With hybrid DFT (HSE06), we obtain for the Si_Ga–Nᵢ pair in wurtzite GaN (in its lowest form at each charge) (remark: not checked against measurements) a relaxation volume ΔV_rel of the 0 charge state of 6.6 Å3, a rate of change of formation energy with (001) in-plane biaxial tensile strain at charge 0 of -105 meV/%, a strain derivative of the defect formation energy for uniaxial stress along [100] (tensile strain positive), charge state 0, minimum over defect orientations of -67 meV/% and a strain derivative of the defect formation energy for uniaxial stress along [100] (tensile strain positive), charge state 0, maximum over defect orientations of 27 meV/%. Calculations on F on O's site next to Ge on Si's site in alpha-quartz SiO2 (P3221) (in its lowest form at each charge) with hybrid DFT (HSE06) (remark: not checked against measurements) yield a charge-state -1 relaxation volume, Fermi level pinned to the valence band edge of 4.2 Å3, a ΔV_rel (q = -1, EF = EC) of -12.6 Å3, a formation energy shift per percent of tensile biaxial (001) strain, q = -1, at EF = EV of -18 meV/%, a strain sensitivity of the defect formation energy under [100] uniaxial tensile stress, signed minimum over orientations (q = -1, Fermi level at VBM) of -22 meV/% and a maximum strain derivative of the defect formation energy over orientations, uniaxial tension along [100], charge state -1, Fermi level at the VBM of 7 meV/%. Calculations on the Be_Ga–S_As pair in zinc-blende GaAs (F4̄3m) (in its lowest form at each charge) with hybrid DFT (HSE06) yield a relaxation volume ΔV_rel of the 0 charge state of -17.0 Å3, a rate of change of formation energy with (001) in-plane biaxial tensile strain at charge 0 of 88 meV/% and a strain derivative of the defect formation energy under uniaxial tension along [110], charge state 0 of 43 meV/%. Calculations on the Mg_In–P_In pair in zinc-blende InP (F4̄3m) (in its lowest form at each charge) with DD-r2SCAN yield a relaxation volume ΔV_rel of the 0 charge state of -13.6 Å3, a biaxial strain coefficient of the defect formation energy ((001) plane, tensile positive), lowest value over all orientations, charge state 0 of 46 meV/%, a maximum dE_f/dε over defect orientations for biaxial tensile strain in the (001) plane, charge state 0 of 63 meV/%, a strain derivative of the defect formation energy for uniaxial stress along [110] (tensile strain positive), charge state 0, minimum over defect orientations of -5 meV/% and a strain derivative of the defect formation energy for uniaxial stress along [110] (tensile strain positive), charge state 0, maximum over defect orientations of 60 meV/%. With DD-r2SCAN, we obtain for the Nb_Hf–Hᵢ pair in monoclinic HfO₂ (P2₁/c) (in its lowest form at each charge) (remark: not checked against measurements) a charge-state -1 relaxation volume, Fermi level pinned to the valence band edge of 2.4 Å3 and a ΔV_rel (q = -1, EF = EC) of 1.1 Å3. With DFT (r2SCAN), we obtain for the S_N–Zn_Al pair in wurtzite AlN (in its lowest form at each charge) (remark: not checked against measurements) a charge-state +1 relaxation volume, Fermi level pinned to the valence band edge of 14.7 Å3, a ΔV_rel (q = +1, EF = EC) of 21.5 Å3, a formation energy shift per percent of tensile biaxial (001) strain, q = +1, at EF = EV of -253 meV/%, a strain sensitivity of the defect formation energy under [100] uniaxial tensile stress, signed minimum over orientations (q = +1, Fermi level at VBM) of -103 meV/% and a maximum strain derivative of the defect formation energy over orientations, uniaxial tension along [100], charge state +1, Fermi level at the VBM of -84 meV/%. Calculations on an Agᵢ center in rutile GeO₂ (in the lowest form on its migration path) with DFT-PBEsol (remark: not checked against measurements) yield a charge-state +2 relaxation volume, Fermi level pinned to the valence band edge of 23.7 Å3 and a ΔV_rel (q = +2, EF = EC) of 40.1 Å3.